{"compound": "bare (110) face of RuAl", "system": "C atom (bonded to O and 2 C, and to Ru of the surface) of intact adsorbed acetone, at a coverage of 1.00/nm²", "method": "RPBE ΔSCF on r²SCAN+rVV10 geometries", "remark": "not checked against measurements", "core-level C 1s binding-energy shift (relative to C bonded to O and 2 C in gaseous acetone, after adding the adsorbate-free surface's work function) [eV]": -3.56}
{"compound": "pristine C54 TiSi2(001)", "system": "C atom (bonded to 3 H and C; one of 2 alike) of intact adsorbed iPrOH, at a coverage of 0.64/nm²", "method": "r²SCAN ΔSCF on r²SCAN+rVV10 geometries", "remark": "not checked against measurements; the thin slab distorts; the surface is metastable, as it has a lower form; the hole is probably overscreened in this small cell", "core-level C 1s binding-energy shift (relative to C bonded to 3 H and C in gaseous iPrOH, after adding the adsorbate-free surface's work function) [eV]": -0.76, "final-state (screening) part of the C 1s shift (relative to C bonded to 3 H and C in gaseous iPrOH, after adding the adsorbate-free surface's work function) [eV]": -1.71}
{"compound": "α-cristobalite SiO2(101) slab with single (Q3) silanols at a coverage of 4.9 nm⁻²", "system": "C atom (in C8H18MoN2; bonded to 3 H and C; one of 6 alike) of the adsorbed product of the step O-Mo(NtBu)2(NMe2)* + H → O-Mo(NtBu)2* + HNMe2 (earlier: Mo(NtBu)2(NMe2)2 binds at O-H and loses NMe2 as HNMe2), at a coverage of 0.61/nm²", "method": "r²SCAN ΔSCF on r²SCAN+rVV10 geometries", "remark": "not checked against measurements; the product may have lower forms", "core-level C 1s binding-energy shift (relative to C bonded to 3 H and C in gaseous Mo(NtBu)2(NMe2)2) [eV]": 0.16, "initial-state part of the C 1s shift (relative to C bonded to 3 H and C in gaseous Mo(NtBu)2(NMe2)2) [eV]": 0.51, "final-state (screening) part of the C 1s shift (relative to C bonded to 3 H and C in gaseous Mo(NtBu)2(NMe2)2) [eV]": -0.35}
{"compound": "hydroxylated m-HfO2(001) at a bridging OH coverage of 7.6 nm⁻²", "system": "C atom (in C9H24HfN3; bonded to 3 H and N; one of 3 alike) of the adsorbed product of the step O-H* + Hf(NEtMe)4 → O-Hf(NEtMe)3* + HNEtMe, at a coverage of 0.95/nm²", "method": "r²SCAN ΔSCF on r²SCAN+rVV10 geometries", "remark": "not checked against measurements; the product may have lower forms", "C 1s core-level shift relative to C bonded to 3 H and one N in gas-phase Hf(NEtMe)4 [eV]": -0.64, "initial-state contribution to the C 1s core-level shift relative to C bonded to 3 H and N in gas-phase Hf(NEtMe)4 [eV]": 0.47, "final-state component of ΔBE(C 1s) vs. C bound to 3 H and N in Hf(NEtMe)4(g) [eV]": -1.11}
{"compound": "Ru(0001)-(2×2) with 0.25 ML of O in hcp sites", "system": "C atom (bonded to H, 2 C and Ru; one of 4 alike) of intact adsorbed tricarbonyl(1,3-cyclohexadiene)ruthenium, at a coverage of 0.99/nm²", "method": "r²SCAN ΔSCF on r²SCAN+rVV10 geometries", "remark": "not checked against measurements", "core-level C 1s binding-energy shift (relative to C bonded to H, 2 C and Ru in gaseous Ru(chd)(CO)3, 1.43, 1.51 and 2.22 Å from its heavy neighbours, after adding the adsorbate-free surface's work function) [eV]": -1.01, "initial-state part of the C 1s shift (relative to C bonded to H, 2 C and Ru in gaseous Ru(chd)(CO)3, 1.43, 1.51 and 2.22 Å from its heavy neighbours, after adding the adsorbate-free surface's work function) [eV]": 1.01, "final-state (screening) part of the C 1s shift (relative to C bonded to H, 2 C and Ru in gaseous Ru(chd)(CO)3, 1.43, 1.51 and 2.22 Å from its heavy neighbours, after adding the adsorbate-free surface's work function) [eV]": -2.02}
{"compound": "Si(100)(2×1) with 0.5 ML OH and 0.5 ML H paired on each dimer, with OH confined to one side of the row", "system": "C atom (in C6H10; bonded to 2 H and 2 C; one of 2 alike) of reacted 3-hexyne (inserted into a surface Si-Si bond), at a coverage of 0.85/nm²", "method": "r²SCAN ΔSCF on r²SCAN+rVV10 geometries", "remark": "not checked against measurements; other products may be lower", "core-level C 1s binding-energy shift (relative to C bonded to 2 H and 2 C in gaseous hexyne) [eV]": -1.96, "initial-state part of the C 1s shift (relative to C bonded to 2 H and 2 C in gaseous hexyne) [eV]": -0.14, "final-state (screening) part of the C 1s shift (relative to C bonded to 2 H and 2 C in gaseous hexyne) [eV]": -1.82}
{"compound": "4H-SiC", "system": "defect pair of a carbon-site vacancy and nitrogen at the carbon position, 4H polytype, charge -1, on the C site with 4 Si at 1.89 Å and the C site with 4 Si at 1.88 to 1.90 Å, atom: C with 4 Si at 1.84 to 1.89 Å, 3.2 Å from the defect", "method": "r²SCAN ΔSCF", "remark": "such values missed their lab check", "C 1s binding energy shift with respect to the corresponding site in the pristine bulk [eV]": -0.66, "C 1s core-level binding energy shift relative to the average over C sites in the perfect crystal [eV]": -0.63, "initial-state C 1s binding-energy shift with respect to the corresponding site in the pristine crystal [eV]": -0.63, "ΔE_B(C 1s) due to final-state effects (vs. the same site in the pristine host) [eV]": -0.03}
{"compound": "amorphous Al2O3 with 7.2 F per nm²", "system": "C atom (bonded to 2 H and C, and to Al of the surface) of intact adsorbed AlEt3, coverage 0.90 per nm²", "method": "HSE06 ΔSCF on r²SCAN+rVV10 geometries", "remark": "not checked against measurements; one small patch, and a learned potential made the glass; the surface is metastable, as it has a lower form; partly dissociated, with a bond stretched by over 18%; a bond of the surface opens", "C 1s CLS (ref. C bonded to 2 H, C and Al in AlEt3 gas) [eV]": 1.06}